Rh(111) on top of MoSi2(101) by r²SCAN+rVV10 (remark: this method failed its lab check) → ideal work of separation 4.64 J m⁻², effective work of adhesion min(W_sep, 2γ_metal) 4.64 J m⁻², Young's contact angle 42 deg
hexagonal Pt2Ge(10-10) covered by cubic Mo3Si(100) by r²SCAN+rVV10 → ideal work of separation 4.69 J m⁻², shortest interatomic distance across the interface 2.39 Å, contact potential difference Φ(Mo3Si) − Φ(Pt2Ge) -0.97 eV
P-3m1 HfTe2(0001) on Pnma SnSe(100) by r²SCAN+rVV10 (remark: this method failed a lab check: work of separation) → ideal work of separation 0.32 J m⁻²
I4mm BaSrTi2O6(110) [perovskite (100)] on Pmc21 InGaN2(100) [wurtzite (11-20)] by r²SCAN+rVV10 → ideal work of separation 2.74 J m⁻², shortest interatomic distance across the interface 1.97 Å, interface dipole Δ 0.23 eV